substrate-free ZrO₂ film 8 cation layers thick, cut parallel to the (210) plane of the antipolar Pbca crystal, hkl in the 10.1 × 5.3 × 5.1 Å cell setting, 6 H₂O/74 Å² adsorbed on each face
functional: r2SCAN+rVV10
remark: not checked against measurements
mean d(M–OH) for surface OH bonded to 3 cations: 2.28 angstrom
average Bader charge on surface OH groups coordinated to 3 metal atoms: -0.70 e
average M–H₂O bond length for surface H₂O coordinated to 1 cation: 2.23 angstrom
mean net Bader charge of H₂O attached to 1 cation at the surface: -0.01 e